Computed values

DFT-PBEsol gives Sn4As3P (Pm-3m) (remark: doubtful) a density of states within about 0.2 eV of the Fermi level of 0.281 states/eV per atom. hybrid DFT (HSE06) gives a freestanding sheet of TaTiS₂Se₂ a density of states within about 0.2 eV of the Fermi level of 0.098 states/eV per atom, a spin polarisation near the Fermi level of 98.73 % and a largest spin moment on one atom of 0.377 μB.